Calculations on a (11-20)-oriented Ga3AsSb2 surface in P3m1 (t_film = 8.6 Å) with PBE yield a CBM depth below vacuum of 3.98 eV.
Calculations on a (11-20)-oriented hexagonal diamond silicon surface in P63/mmc (11.4 Å film with H-terminated surfaces) with PBE yield a CBM depth below vacuum of 3.51 eV.
Calculations on the (001) surface of YNbO4 in P2/c (5.3 Å film) with HSE06@PBE yield a CBM depth below vacuum of 2.52 eV.
With PW91, we obtain for a (11-20)-oriented Pb2SSe surface in R-3m (t_film = 8.5 Å) a CBM depth below vacuum of 3.48 eV.
Calculations on a (11-20)-oriented CdZnSe2 surface in P3m1 (t_film = 10.3 Å) with r2SCAN yield a CBM depth below vacuum of 3.96 eV.
With revPBE+D3(BJ), we obtain for a (11-20)-oriented Li2Ag2Cl3Br surface in R3m (t_film = 3.8 Å) a CBM depth below vacuum of 2.94 eV.
With HSE06, we obtain for a (100)-oriented sodium orthovanadate surface in I-42m (t_film = 12.5 Å) a CBM depth below vacuum of 2.58 eV.
With PBE, we obtain for a (11-20)-oriented 4H-zinc sulfide surface (t_film = 5.8 Å) a CBM depth below vacuum of 3.55 eV. In experiments on ZnS (zincblende, F-43m), the electron affinity is 3.9 eV.